At the G0W0 from r²SCAN level, K<sub>3</sub>Ta<sub>2</sub>O<sub>7</sub> in I4/mmm shows a narrowing of the bands at the Fermi level by G0W0 from r2SCAN of -6 %, an occupied bandwidth by G0W0 from r2SCAN of 6.05 eV and a quasiparticle weight Z at the Fermi level by G0W0 from r2SCAN of 0.451.